First-principles data

crystal & system & method & remark & net s spin on the atom (in its PAW sphere) [electrons] & net p spin on the atom (in its PAW sphere) [electrons] \\
\hline
Ga-Zn-O in the amorphous phase (Ga:Zn at. ratio 1:5) & O atom (neighbours Zn at 1.94 Å (which has 3 O), Zn at 1.98 Å (4 O), Zn at 2.01 Å (4 O), Zn at 2.04 Å (4 O); 2.43 Å from the defect) at an O vacancy holding two H (charge +1; as two H on metals; the missing O was bonded to 2 Ga and 1 Zn; nearest metals Ga at 1.7 Å, Zn at 1.8 Å, Ga at 2.9 Å, Zn at 3.5 Å and Zn at 3.5 Å) & r²SCAN & a learned potential made the glass; this form is never the stable one in HSE06 & 0.005 & 0.110 \\